Simulation summary

* sapphire (Al2O3), N incorporated on the O sublattice paired with N incorporated on the O sublattice (N_O–N_O), charge +1, spin 1/2, about C1 symmetry, nucleus: Al with 5 O at 1.84 to 1.98 Å and 1 N at 2.00 Å, 2.83 Å from the atom with the most spin: DD-PBE0 on HSE06 geometries ²⁷Al quadrupolar coupling constant 2.86 MHz, Voronoi spin population of the atom 0.031 electrons